Task: estimate the DFT-PBEsol result for In3GaN4 (space group Pm) (+2% uniaxial strain along [010]).
Answer: volume 14.5 Å³ per atom

Task: estimate the optB88-vdW result for NbTi5 (space group Pmmm, #47) (under biaxial strain of +1.2% in the (010) plane).
Answer: density of states within about 0.2 eV of the Fermi level 1.880 states/eV per atom and mean in-plane stress, positive in tension 0.178 GPa

Q: What does PBE+U give for VLaNaO4 (space group P4/nmm, #129)?
A: The calculated gap between filled and empty bands at the mesh's k-points, which can be wider than the band gap (0 if under 0.1 eV) is 1.80 eV.

Task: estimate the HSE06@PBE result for ordered Sr0.5Ba0.5HfO3 (space group P4/mmm, #123).
Answer: calculated smallest direct gap 5.718 eV

Q: What does DFT-PBE give for ordered MnSe0.5Te0.5 (space group R-3m, #166) (strained +1.2% in shear between [11-20] and [1-100])?
A: The largest spin moment on one atom is 4.131 μB.

Q: What does DFT-PBEsol give for RuNiCuAl3 (space group Cmcm)?
A: The lowest optical phonon at the zone centre (negative if imaginary) is -63.85 cm⁻¹.

Q: What does DFT-PBE give for In2Sn2AgAu (space group P-6m2, #187)?
A: The energy of formation is 0.01 eV per atom.

Task: estimate the DFT-r2SCAN result for Zr2BiKO6 (space group Amm2, #38).
Answer: calculated band gap 3.86 eV

Task: estimate the DFT-PBEsol result for In2AlAs3 (space group Cc) (-2% biaxial strain in the (010) plane).
Answer: lattice constant a 7.132 Å, lattice constant b 12.81 Å, lattice constant c 7.132 Å, density 5.203 g/cm³, mean distance to the nearest neighbour 2.492 Å and shortest distance from As to its first shell of neighbours 2.432 Å

Q: What does r2SCAN+rVV10 give for BAs (space group P6_3/mmc, #194) (remark: doubtful: two programs disagree under rev-vdW-DF2)?
A: The lattice constant c is 7.481 Å.

Task: estimate the DFT-PBE result for Hf3NbO8 (space group Amm2).
Answer: energy of formation -3.11 eV per atom

Task: estimate the DFT-PBE result for ordered Zr0.5Ti0.5O2 (space group P2_1/m, #11) (+1.5% biaxial strain in (100), no Poisson relaxation).
Answer: energy relative to the unstrained cell 5.185 meV/atom and mean in-plane stress, positive in tension 4.931 GPa